Calculated properties

## rhombohedral CdPb₃Se₃Te in R3m, rhombohedral
hybrid DFT (HSE06) results
calculated smallest valence-to-conduction band gap at the same k-point: 2.128 eV

## monoclinic Au₂Ga₂SSe₃ in Pm, monoclinic, on the lattice of Au2Al2Se3S
rVV10 results
calculated smallest valence-to-conduction band gap at the same k-point: 0.834 eV

## trigonal InN₂Sc in P3m1, trigonal, at 12 GPa
MN15-L results
calculated smallest valence-to-conduction band gap at the same k-point: 1.155 eV

## tetragonal In₂MgN₄Sn in I-42m, tetragonal
HSE12 results
calculated smallest valence-to-conduction band gap at the same k-point: 1.726 eV

## monoclinic Ag₂CdGeSe₂Te₂ in C2, monoclinic, -0.75% biaxial strain in the (100) plane
GW (G₀W₀@r2SCAN) results
calculated smallest valence-to-conduction band gap at the same k-point: 0.641 eV

## NaAl2S3I in Cm, -1.5% biaxial strain in the (001) plane
DFT-LDA results
calculated smallest valence-to-conduction band gap at the same k-point: 2.311 eV

## trigonal HgMgTe₄Zn₂ in P3m1, trigonal, -2% biaxial strain in the (0001) plane
PBEsol+D3(BJ) results
calculated smallest valence-to-conduction band gap at the same k-point: 0.370 eV

## Hg2Zn4S5Se in R3m, +2% biaxial strain in the (0001) plane
CAM-B3LYP results
calculated smallest valence-to-conduction band gap at the same k-point: 4.078 eV
strain energy E_s: 6.939 meV/atom
average in-plane normal stress (+ tensile, − compressive): 2.413 GPa